1. iron gallium telluride Fe₂Ga₂Te₅ in C2: r2SCAN+rVV10 volume 28 Å³ per atom
2. manganese iron aluminum boride Mn₂Fe₂AlB₄ in Immm, (121) slab: DFT-r2SCAN surface energy 2.1 J/m²
3. Ba2Ge in P-62m: DFT-r2SCAN density 4.97 g/cm³, energy above competing phases 36 meV/atom, cohesive energy 3.26 eV/atom, states at Fermi level 0.02 per eV per atom
4. barium strontium germanide BaSrGe₄ in P3̄m1: DFT-r2SCAN shear modulus 32 GPa, Young's modulus 80 GPa
5. BiOsWO7 in P21, (001) surface: DFT-r2SCAN surface energy 0.1 J/m²
6. iron tantalum nitride FeTa₃N₆ in C2/m: r2SCAN+rVV10 net magnetic moment 0.0 μB per atom
7. Cs2MnInF6 in P42/mmc: DFT-r2SCAN bulk modulus 45 GPa
8. barium copper nitride Ba₂CuN₂ in I4/mmm: DFT-r2SCAN (remark: the magnetic order is undecided) net magnetic moment 0.2 μB per atom
9. Co₆Cu₂In₅Ni₂Ti₅ in I4̄m2: DFT-PBEsol shear modulus 58 GPa, Young's modulus 156 GPa
10. barium rhenium oxide BaRe₂O₇ in C2/c: a fit to the RPA's screening (on r2SCAN's bands) inverse range of the screening 1.36 Å⁻¹
11. Fe₆GeSbTa₃Zn in Imm2, double counting: fixed, bands: pbesol, kelvin: 600: PBEsol+DMFT at 600 K with a fixed double counting, paramagnetic paramagnet's gap by DMFT 0.0 eV, mass enhancement by DMFT 2.05, electronic heat capacity coefficient γ by DMFT, per formula unit 68.0 mJ/(mol K²), paramagnet's largest lasting local moment along one axis by DMFT 0.64 μB, largest instantaneous local moment along one axis by DMFT 1.77 μB
12. Ru₂TaIn intermetallic in Fm3̄m: DFT-r2SCAN shear modulus 124 GPa, Young's modulus 319 GPa